First-principles data

We ran derived from the RPA on the volume (on r²SCAN's orbitals) on thorium chromium silicide (ThCr2Si2) (I4/mmm) and found that its RPA partial density of Th is 4.39 g/cc. When calcium thorium nitride (CaTh3N4) (Pm-3m) is calculated with derived from the RPA on the volume (on r²SCAN's orbitals), the RPA partial density of Th is 8.60 g/cc. We ran derived from the RPA on the volume (on r²SCAN's orbitals) on intermetallic Th2OsSn (P21/m) and found that its RPA partial density of Th is 7.16 g/cc. We ran derived from the RPA on the volume (on r²SCAN's orbitals) on ThSi (Pnma) and found that its RPA partial density of Th is 7.96 g/cc. When thorium osmium carbide (Th3OsC3) (Cmcm) is calculated with derived from the RPA on the volume (on r²SCAN's orbitals), the RPA partial density of Th is 8.99 g/cc. We ran derived from the RPA on the volume (on r²SCAN's orbitals) on ThNiPb (F-43m) and found that its RPA partial density of Th is 5.34 g/cc. When lanthanum thorium silicide (LaTh2Si6) (P6/mmm) is calculated with derived from the RPA on the volume (on r²SCAN's orbitals), the RPA partial density of Th is 4.17 g/cc. When LaThN2 (R-3m) is calculated with derived from the RPA on the volume (on r²SCAN's orbitals), the RPA partial density of Th is 5.42 g/cc.